Simulation summary

When Pt$_3$CuBi$_8$ (R-3, no. 148) is calculated with r2SCAN+rVV10, the ΔH$_f$ is -0.15 eV atom⁻¹.

When AsOBr (P2$_1$/m, no. 11) is calculated with r2SCAN+rVV10, the ΔH$_f$ is -0.85 eV atom⁻¹.

When CaBeSi (P-6m2, no. 187) is calculated with r²SCAN, the ΔH$_f$ is -0.38 eV atom⁻¹.

We ran r²SCAN on Li2SrTiO4 (I-42m) and found that its ΔH$_f$ is -2.91 eV atom⁻¹.

We ran r2SCAN+rVV10 on La2Co2I (P63/mmc) and found that its ΔH$_f$ is -0.60 eV atom⁻¹.

When Lu$_3$H (R3m, no. 160) is calculated with GGA-PBE, the ΔH$_f$ is -0.20 eV atom⁻¹.

When Sr5Hg7Ti12O36 (Imm2) is calculated with r²SCAN, the ΔH$_f$ is -2.66 eV atom⁻¹.

When Ba3SrSn3Si (C2/m) is calculated with r²SCAN, the ΔH$_f$ is -0.74 eV atom⁻¹.